Simulation summary

A Zn atom (bonded to 4 O; to 3 O without the defect; 2.45 Å from the defect) at interstitial H (charge -1; as a hydroxyl; nearest metals Zn at 2.3 Å, Zn at 2.4 Å, Zn at 2.5 Å, Ga at 2.5 Å and Zn at 2.7 Å) in non-crystalline Ga-Zn oxide of metal composition Ga:Zn = 1:5 was studied in LAK on r²SCAN geometries (remark: such values missed their lab check; a learned potential made the glass; metals trap two of the electrons, and in HSE06 such forms are almost never as stable as charge +1; includes a lasting rearrangement of the glass), where its C_Q(⁶⁷Zn) equals 40.9 MHz.
A Zn atom (bonded to 4 O; 1.94 Å from the defect) at an O vacancy holding one H (charge +1; as H on metal; the missing O was bonded to 2 In and 2 Zn; nearest metals Zn at 1.9 Å, In at 2.0 Å, Zn at 2.3 Å, In at 2.4 Å and Zn at 3.3 Å) in amorphous In-Zn oxide (In:Zn = 1:2) was studied in LAK on r²SCAN geometries (remark: such values missed their lab check; a learned potential made the glass), where its C_Q(⁶⁷Zn) equals 31.9 MHz.